DFT results

## C49 HfSi2 (space group Cmcm), (001) surface, 3.6 Å film
DFT (PBE) results
electronic density of states near the Fermi level (within about 0.2 eV): 0.574 states/eV per atom